{"compound": "CuAs2", "space_group": "Pnnm", "method": "DFT-LDA", "enthalpy of formation [eV per atom]": 0.14}
{"compound": "Rb3Sr", "space_group": "Pm-3m", "method": "optB88-vdW", "enthalpy of formation [eV per atom]": 0.11}
{"compound": "MgZn2O3", "space_group": "Cc", "method": "MACE-MPA-0 (machine-learned potential)", "enthalpy of formation [eV per atom]": -1.97}
{"compound": "Sr3TiMoO7", "space_group": "I4mm", "method": "GGA-PBEsol", "remark": "doubtful: it includes the strain energy of another functional's geometry", "enthalpy of formation [eV per atom]": -3.01}